Calculated properties

crystal	system	functional	remark	lower limit of the base-10 logarithm of the rate of uptake on oxidised Mo relative to that on SiO2 at 250 °C	lower limit of the base-10 logarithm of the rate of uptake on oxidised Mo relative to that on SiO2 at 400 °C	lower limit of the base-10 logarithm of the rate of uptake on oxidised Mo relative to that on SiO2 at 550 °C	upper end of the estimated range of log10 of the oxidized Mo to SiO2 uptake rate ratio at 250 °C	upper end of the estimated range of log10 of the oxidized Mo to SiO2 uptake rate ratio at 400 °C	upper end of the estimated range of log10 of the oxidized Mo to SiO2 uptake rate ratio at 550 °C
a-MoO3 (4.1 OH/nm², model of Mo native oxide) vs. a-SiO2 (4.1 OH/nm²)	initial uptake of MoCl5 after the inhibitor trimethoxy(propyl)silane (100 Pa; a layer with a one-molecule gap in each cell wherever it stays), precursor pressure of 10 Pa	transition-state theory on r2SCAN+rVV10 (no better than guessing on published processes)	this method missed its lab check on sticking probabilities; first steps on ideal surfaces, not a film's selectivity; one patch of a glass that a learned potential made; the limits are for a further step that takes 1 s or no time; the slab has a lower form; this approach missed its lab check on selectivity; uptake on SiO2 may be too low; uptake on oxidised Mo is rough	-1.7	-1.3	-1.0	1.0	1.5	1.5